Simulation summary

Crystal  Case  Functional  dTS(H–C) of the bond formed in the reaction [Å]  dTS(Hf–O) of the bond formed in the reaction [Å]  dTS(O–H) of the bond cleaved in the reaction [Å]  Lower limit of the transition-state imaginary frequency [cm^-1]
low-cristobalite SiO₂(101) carrying 4.9 single (non-geminal) silanols per nm²  reaction O-H* + HfCp(NMe2)3 → O-Hf(NMe2)3* + CpH (with further changes of bonds; HfCp(NMe2)3 = (cyclopentadienyl)tris(dimethylamido)hafnium), A = 1.63 nm² per cell  r2SCAN+rVV10  1.38  2.22  1.28  976